Calculated properties

r2SCAN gives the coherent interface of Cu(111) with Ru(0001) (matched at 1:1 surface cells, rotated by 0°, Ru strained by -6.5% and -6.5%) (remark: not checked against measurements; an idealized interface; the partner is strained, as a thick film wouldn't be; a lower structure may exist; the partner has distorted) a work of separation for cleavage within the Cu, with its interfacial layer left attached of 2.98 J/m^2.
r2SCAN predicts that cubic ruthenium monoaluminide (Pm3̄m, #221) (fully relaxed (110)[001] shear deformation) (remark: run without spin, though a magnetic state lies lower at the highest stress) has a lowest phonon frequency on a small supercell's q-grid at shear strain γ = 14% (zone-center acoustic modes omitted, negative for an unstable mode) of 2.05 THz and a lowest phonon frequency on a small supercell's q-grid at shear strain γ = 17.5% (zone-center acoustic modes omitted, negative for an unstable mode) of 1.06 THz.
rev-vdW-DF2 predicts that H₂S adsorbed on bare W-terminated WC(0001) (coverage 1.14 per nm², reacted: split into S (on W) and 2 × H (on W), 2 S-H bonds opened) (remark: the same calculation in r2SCAN+rVV10 missed its lab check; other products may be lower) has a reactive adsorption energy from the gas (negative if exothermic) of -5.18 eV.
harmonic transition-state theory on r2SCAN+rVV10//rev-vdW-DF2 predicts that the surface reaction CH₃C(CH₂)C(CH₂)(CH₃)O_ads → CH₃C(CH)C(CH₂)(CH₃)O_ads + H_ads on single-crystal Ru(0001) (remark: the same calculation in rev-vdW-DF2 missed its lab check on barriers) has a log10 of the forward rate coefficient in s⁻¹ at 200 °C of 9.8, a log10 of the forward rate coefficient in s⁻¹ at 300 °C of 10.4, a log10 of the forward rate coefficient in s⁻¹ at 400 °C of 10.8 and a log₁₀(k_−1/s⁻¹), reverse step, per site with θ = 1 for each reacting adsorbate, T = 300 °C of 5.5.
r2SCAN+rVV10 with PBEsol's Born charges and ε∞ gives a rutile TiO₂ supercell (8 formula units) containing 1 oxygen vacancy and 2 Al substituting for Ti (+2% biaxially strained (100) film, most stable arrangement identified, space group P1, axes as in ideal rutile, single-domain state at constant strain and 0 K) (remark: this method missed its lab check; undoped rutile TiO2 comes out much too soft) an average static permittivity ⟨ε_s⟩ of 48.9, a static relative permittivity along the film normal of 28.1, a static dielectric constant along a of 28.1, a static κ along the b axis of 30.8 and a static relative permittivity along the c axis of 87.6.
r2SCAN+rVV10 gives an antiparallel bilayer of SnS2 sliding from AbC AcB to AbC BaC stacking (at -4% biaxial strain, sites lettered from the bottom, anions in capitals) (remark: this method missed its lab check) a domain wall (DW) width (shear type, Frenkel-Kontorova estimate) of 4.56 nm.
LDA gives P42/nmc-phase ZrO₂ whose cation sites are 3.12% Mn and whose O sites are 1.56% vacant, the vacancies compensating the dopant (fully relaxed, single Zr₃₁MnO₆₃ SQS) (remark: not checked against measurements) a pseudocubic lattice parameter, shortest axis of 5.032 angstrom, an intermediate-length cell edge in the pseudocubic setting of 5.032 angstrom and a max(a_pc, b_pc, c_pc) of 5.101 angstrom.
PBEsol (partly with r2SCAN force constants) + T-matrix and Boltzmann transport gives Mo_C in 4H-carborundum (P6₃mc, #186) (4H phase, off-center Mo_C(h) in the +2 charge state, akin to a vacancy-interstitial complex, without electron-phonon scattering, orientationally averaged) (remark: the same calculation in r2SCAN missed its lab check on dopants that give free carriers; the defect's scattering is probably a little low; rough, as it's largely extrapolated to long waves; from a small supercell, whose images affect the defect strongly) a lattice thermal conductivity κ_L (300 K, 1e21 defects/cm³) of 37.9 W/(m K).
optB88-vdW//r2SCAN+rVV10 predicts that the reaction Si-H* + HfCp2Cl2 → Si-Cl* + HfH(C5H5)2Cl (HfCp2Cl2 = dichlorobis(cyclopentadienyl)hafnium) on H/Si(100)-(2×1) at one H per dimer atom (A = 1.18 nm² per cell) (remark: not checked against measurements) has a ΔE, separated reactants → adsorbed products of 0.10 eV, a ΔE_r for non-interacting reactants going to non-interacting products of 0.73 eV and a by-product desorption energy of 0.63 eV.
transition-state theory on r2SCAN+rVV10 predicts that tricarbonyl(cycloheptatriene)molybdenum adsorbed on a full inhibitor layer of acetic acid (bound by AcOH + NH2* → C2H3O2* + NH3; 4.3 per nm²), less one molecule per cell, on amorphous Si₃N₄ with 4.3×10¹⁴ cm⁻² NH₂ and 4.3×10¹⁴ cm⁻² NH (10 Pa gas pressure, 1.16 nm² cell) (remark: not checked against measurements; one patch of a glass that a learned potential made; the slab has a lower form; with estimated vibrations) has a log10 of the fractional coverage of physisorbed or chemisorbed intact molecules in equilibrium with the gas at 250 °C, not counting reactions of -6.6.
r2SCAN-D4/SMD//B3LYP-D4 gives Si–N bond cleavage in Si(NH₂)₃-NHCH₃ (a cluster model of SiCN) by HF₂⁻ in aqueous solution (3 added explicit waters, c(etchant) = 1 mol/L, along the associative path) (remark: this method missed its lab check) a Gibbs free energy of the reactant complex relative to the separated reactants at 25 °C of -1.9 kJ mol⁻¹, a G(TS1) − G(separated reactants) for Si–F formation at 25 °C of 21.4 kJ mol⁻¹, a Gibbs free energy of the intermediate (adduct) relative to the separated reactants at 25 °C of -36.1 kJ mol⁻¹, a Gibbs free energy of TS2 (Si–N bond cleavage) relative to the separated reactants at 25 °C of -13.9 kJ mol⁻¹ and a Gibbs free energy of the product complex relative to the separated reactants at 25 °C of -59.8 kJ mol⁻¹.
LAK on r2SCAN geometries gives Si-substituted InGaZnO₄ (R3m, 25% of the Zn sublattice, 3.1×10²¹ cm⁻³) (crystalline, separate Ga and Zn layers, periodic dopants (q = 0), undoped r2SCAN cell, w/o SOC) (remark: not checked against measurements) an ε_F − ε_c for the undoped host with a jellium background at matched electron concentration of 2.691 eV.